DFT results

Ruddlesden-Popper Sr₄Ti₃O₁₀ with 2 Sr replaced by Pb per 2 formula units, space group P1̄, lowest-energy configuration sampled, fully relaxed at zero pressure by r2SCAN+rVV10 (remark: not checked against measurements) → maximum O displacement from the ideal position 0.36 angstrom
wurtzite Al0.75Sc0.25N with Zn on 2.08% of the cation sites and Zr on 2.08% of the cation sites, stress-free, one quasi-random Al34Sc12ZrZnN48 cell, uniform polarization reversal through the layered hexagonal structure by r2SCAN+rVV10 → V‡ per cation site 21.62 Å³, (c/a)_TS 1.288, computed E_gap (at the transition state) 2.3 eV
Si–Ge bond cleavage in SiH₂(GeH₃)-GeH₃ (a cluster model of SiGe) by F⁻ in aqueous solution, 6 added explicit waters, c(etchant) = 1 mol/L, along the associative path by PBE0-D3(BJ)/SMD//B3LYP-D4 (remark: this method missed its lab check; ωB97M-V's barriers for Ge and SiGe are far above those from measured etch rates) → Gibbs energy of activation at 25 °C taken as the largest increase from the reactants or any preceding minimum 84.8 kJ/mol, base-10 logarithm of the per-bond Eyring rate in s⁻¹ at 25 °C and an etchant concentration of 1 mol L⁻¹ -2.1
reaction CoCp2* → Co(cyclo[CCHCHCHCH])(Cp)* + H* on Co/Si-terminated CoSi(100) precovered with 14.1 Si per nm², A = 1.56 nm² by harmonic transition-state theory on RPBE//rev-vdW-DF2 (remark: may be too fast, as any rise to the separated fragments isn't counted) → log10 of the forward rate constant in s⁻¹ at 200 °C 3.3, log10 of the forward rate constant in s⁻¹ at 300 °C 4.9, log10 of the forward rate constant in s⁻¹ at 400 °C 6.1, log10 of the probability of reaction per surface impingement from the gas at 300 °C -11.1
Ga dangling bond with As, As, O back bonds plus an extra Cl, near the interface of Al₂O₃ and cation-terminated In₀.₅Ga₀.₅As(001), site in In₀.₅Ga₀.₅As, distance to interface 2 = 0.3 Å, lower (001) face terminated by cations, next to Al₂O₃ by hybrid DFT (HSE06) (remark: one site in one model; the site was built around H, so may be tight; a lower structure may be missing; the passivant also bonds to other atoms; not checked against measurements) → dissociation energy for release of a free Cl atom, defect charge q = 0 in both initial and final states 3.85 eV, binding energy relative to an isolated Cl atom (positive if bound) with the Fermi level at the valence band maximum of In₀.₅Ga₀.₅As 2.68 eV, energy released on binding a free Cl atom with the Fermi level in the middle of the In₀.₅Ga₀.₅As band gap 2.94 eV, Cl binding energy Eb (free-atom reference, positive if bound, EF at the In₀.₅Ga₀.₅As CBM) 3.20 eV
distorted, bare (100) slab of cubic TaN, C atom (bonded to 3 H and C) of intact adsorbed Pt(MeCp)Me3, areal coverage of 0.65 per square nanometer by PBEsol ΔSCF on r2SCAN+rVV10 geometries (remark: not checked against measurements; the thin slab distorts; the surface is metastable, as it has a lower form; partly dissociated, with a bond stretched by over 18%; the slab is probably too thin, so it may be 0.4 eV off; the hole is probably overscreened in this small cell) → core-level C 1s binding-energy shift (relative to C bonded to 3 H and C in gaseous Pt(MeCp)Me3, after adding the adsorbate-free surface's work function) -1.65 eV
Ge–Si oxidation by HO₂⁻(aq) in SiGe modeled as the GeH₂(SiH₃)-SiH₃ cluster, 4 additional explicit waters, etchant concentration 1 mol L⁻¹, via a stepwise oxidation mechanism, not the lowest route located by ωB97M-V/SMD//B3LYP-D4 (remark: this method missed its lab check; ωB97M-V's barriers for Ge and SiGe are far above those from measured etch rates) → Gibbs energy of activation at 25 °C taken as the largest increase from the reactants or any preceding minimum 50.3 kJ/mol
amorphous GaZnO_x (Ga/Zn = 1/1), O atom (bonded to 1 Ga and 3 Zn; 3.23 Å from the defect) at an O vacancy holding one H (charge +1; as H on metal; the missing O was bonded to 1 Ga and 2 Zn; nearest metals Zn at 1.7 Å, Zn at 2.0 Å, Ga at 2.9 Å, Ga at 3.0 Å and Ga at 3.4 Å) by HSE06 on r2SCAN geometries (remark: such values missed their lab check; a learned potential made the glass) → ¹⁷O quadrupole coupling constant (C_Q) 2.29 MHz
gas-phase ion-pair formation e⁻ + Pt(NH2)(acac) → Pt(NH2)⁺ + acac⁻ + e⁻, acac: acetylacetonato by PBE0-D3(BJ)//ωB97X-D3(BJ) (remark: not checked against measurements) → 0 K thermochemical threshold energy 9.22 eV
Zn substituting for Cu at the Σ5 (310)[001] symmetric tilt grain boundary in θ-CuAl2, solute coverage 1.1 atoms/nm² by DFT (r2SCAN) (remark: not checked against measurements; may include another fault beside the boundary; the solute's site lies off the boundary plane) → segregation energy from the same sort of site in bulk CuAl₂ (negative if bound) at the most stable site -0.02 eV
amorphous In-Ga oxide (In:Ga = 1:5), Ga atom (bonded to 5 O; 3.30 Å from the defect) at an O vacancy (charge +2; the missing O was bonded to 3 Ga; nearest metals Ga at 1.8 Å, Ga at 1.9 Å, Ga at 3.3 Å, Ga at 3.5 Å and Ga at 3.6 Å) by DFT (r2SCAN) (remark: such values missed their lab check; a learned potential made the glass; includes a lasting rearrangement of the glass; the sign means little, as η is near 1) → ⁷¹Ga quadrupole coupling constant (C_Q) 12.0 MHz, EFG tensor asymmetry 0.90
h-BN (space group P63/mmc), N on B's site, at the measured lattice, charge +2, D3h symmetry by DFT (r2SCAN) → average distance between the defect N atom and 3 neighboring N atoms 1.348 angstrom, total spin moment m_spin 0 Bohr magnetons
hydroxylated (111) surface of bixbyite-type Y₂O₃ with a bridging OH coverage of 3.1 nm⁻², surface O atom (bonded to 3 Y, and to Mo of the adsorbate; 0.8 Å below the adsorbate-free surface's top heavy atom) beside reacted MoO2Cl2 (split into ClMoO2 (on O and Y) and Cl (on Y)), areal coverage of 0.52 per square nanometer by PBEsol ΔSCF on r2SCAN+rVV10 geometries (remark: its lab check passed, but had no case like this; other products may be lower) → O 1s BE (vs. E_vac of the adsorbate-free surface, one-point calibration to experiment) 534.27 eV, O 1s core-level shift with respect to the substrate line 1.12 eV
N diffusion in Ru (bulk) by RPBE (remark: the same calculation in r2SCAN missed its lab check) → overall diffusion activation energy (migration plus any defect formation) 0.88 eV
[Y(C₆H₆O₇)(H₂O)₅]+ in water, square antiprismatic, singlet, ligand bound by 1 alcohol OH and 2 carboxyl O, protonated at carboxyl O and coordinated alcohol O; ligand, in any protonation state: citrate by B3LYP-D4/C-PCM with no outer waters → length of the bond between Y and the carboxyl O of the ligand 2.300 angstrom, bond length from Y to the ligand's alcohol OH 2.384 angstrom, shortest bond distance between yttrium and an aqua ligand 2.398 angstrom, maximum Y–O(water) bond length 2.439 angstrom
YAG (Y3Al5O12) (space group Ia-3d), K on Y's site by hybrid DFT (HSE06) (remark: the host's gap may be too narrow) → (+/0) donor level above the valence band 0.57 eV, (+/0) donor level below the conduction band 5.71 eV, (0/-) acceptor level above the valence band 1.10 eV, (0/-) acceptor level below the conduction band 5.18 eV, (-/2-) double acceptor level above the valence band 1.41 eV, (-/2-) double acceptor level below the conduction band 4.87 eV